DFT results

With HSE06 on r²SCAN geometries, we obtain for an O atom (bonded to 2 In and 2 Zn at 1.95 to 2.24 Å) in amorphous InGaZnO4 (defect-free, quenched sample 3) (remark: such values missed their lab check; a learned potential made the glass) a ¹⁷O quadrupole coupling C_Q (eQV_zz/h) of 2.21 MHz.